Computed values

When the etch step (*N)2Si(OH)2 + H2O(g) → (*N)Si(OH)3 + *NH (H2O breaking the Si-N back bond; once the site has reacted with 1 H2O) on amorphous Si₃N₄ surface terminated with 4.3 NH₂ and 4.3 NH per nm² (at the Si that starts bonded to O at 1.65, O at 1.66, N at 1.74 and N at 1.74 Å, whose 1.74 Å bond breaks, 1.16 nm² cell) is calculated with HSE06-D3(BJ)//r2SCAN+rVV10 (remark: its edge-sharing tetrahedra may be unusually reactive; one patch of a glass that a learned potential made; one site of one small amorphous model; the surface is metastable, as it has a lower form), the calculated band gap of the thin slab with adsorbed products, including surface states is 4.56 eV.
We ran r2SCAN+rVV10 on the reaction Ga-O-H* + SiH3(NiPr2) → Ga-O-SiH3* + HNiPr2 (next cycle's ligand exchange; following O-H* + GaMe3 → O-GaMe2* + CH4 and then O-GaMe2* + H2O → O-GaMe(OH)* + CH4 and then O-GaMe(OH)* + H2O → O-Ga(OH)2* + CH4; the grafted Ga is bonded to one O and one OH of the surface) on α-cristobalite SiO₂(101) with a single-silanol density of 4.9 nm⁻² (1.63 nm² cell) (remark: the reference surface relaxed to a lower form; the starting fragment isn't quite the equation's) and found that its calculated thin-slab band gap including surface states before the reaction is 6.05 eV and its calculated E_gap (thin slab, incl. surface states, after reaction, any gas product removed) is 5.66 eV.